Simulation summary

compound; space group; case; theory; remark; result
gaseous NiMe2(tmeda)⁻; -; doublet, in loosely held pieces, anion of: dimethyl(tetramethylethylenediamine)nickel; ωB97X-D3(BJ); -; zero-point vibrational energy (ZPVE) 7.955 eV
amorphous HfO2 with 6.7 OH per nm²; -; reaction O-H* + Ta(NtBu)(NEt2)3 → O-Ta(NtBu)(NEt2)2* + HNEt2 (first ligand exchange), 1.19 nm² cell; rev-vdW-DF2//r2SCAN+rVV10; "not checked against measurements; one patch of a glass that a learned potential made"; "binding energy before reaction (negative if bound) -1.33 eV; E(separated products, best site found) − E(separated reactants) -1.72 eV"
gaseous InMe2(NEtMe); -; name: (ethylmethylamido)dimethylindium; binary-encounter-Bethe (BEB) theory on Hartree-Fock orbitals with an ωB97M-V threshold; this method missed its lab check; peak total electron-impact ionisation cross-section 20.9 Å²
cubic AlGa₃P₄; P4̄3m; point defect Mg_{Ga}, chemically ordered alloy, growth conditions giving the lowest formation energy, Δμ(Mg) = -1.25 eV, Δμ(Ga) = -0.86 eV with respect to elemental Mg and Ga; r2SCAN with HSE06 band edges; not checked against measurements; "energy of formation for net charge -1 with the electron chemical potential at the VBM 1.65 eV; E_form (EF at midgap) 0.51 eV"
the gas-phase addition MoO2(acac)2 + Si2H6 → MoO(SiH3O)(SiH3)(acac)2; -; acac: acetylacetonate; PBE0-D3(BJ)//ωB97X-D3(BJ); "not checked against measurements; a lower saddle may exist"; singlet TS enthalpy relative to isolated reactants (T = 298 K) 155.4 kJ mol⁻¹
β-Si3N4(0001) with 6.0 NH2 and 6.0 NH per nm²; -; etch step (*N)2(*NH)Si(NH2) + HF(g) + H2O(g) → (*N)2(*NH)SiF + H2O(g) + NH3(g) (HF replacing NH2, with H2O as the proton's relay), 1.50 nm² cell; ωB97M-V//r2SCAN+rVV10 with a CCSD(T) cluster correction; not checked against measurements; "pre-reaction coadsorption energy of both molecules, negative when bound -1.28 eV; reaction energy from the separated reactants to the separated products -0.99 eV; ΔE_rxn (separated reactants → adsorbed products, before desorption) -1.80 eV; E_des of both gaseous products 0.81 eV"
zinc blende gallium phosphide; F4̄3m; point defect Gaᵢ, charge +3, atom: Ga with 4 P at 2.38 Å and 6 Ga at 2.89 Å, part of the defect; r2SCAN meta-GGA; -; Ga Bader charge q (ground state) 0.83 e
cubic CdMg₃Te₄; P4̄3m; point defect Fe_{Mg}, ordered alloy; DD-RSH-CAM; -; "shortest Fe–Te separation, defect charge +1 2.68 Å; displacement of Fe from the lattice site in charge state +1 0.01 Å; shortest Fe–Te separation, defect charge 0 2.76 Å; displacement of Fe from the lattice site in charge state 0 0.01 Å"